[r2SCAN+rVV10] hydroxylated α-quartz SiO2(0001) surface with a geminal silanol density of 9.7 OH/nm², etch step (*O)SiF3 + HF(g) + NH3(g) → *OH + NH3(g) + SiF4(g) (HF breaking the last Si-O back bond, with NH3 as the proton's relay; once the site has reacted with 1 HF), 1.44 nm² surface cell (remark: not checked against measurements; a proton is already shared or passed in the adsorbed state): total co-adsorption energy of the two molecules in the initial state, negative for binding = -1.46 eV
[r2SCAN+rVV10] Cl/NH-terminated β-Si3N4(0001) (6.0 Cl/nm², 6.0 NH/nm²), etch step (*N)2(*NH)SiCl + HF(g) + NH3(g) → (*N)2SiClF + *NH2 + NH3(g) (HF breaking the Si-N back bond (to *NH), with NH3 as the proton's relay), 1.50 nm² surface cell (remark: not checked against measurements): energy change on co-adsorbing the two unreacted molecules (negative means bound) = -1.05 eV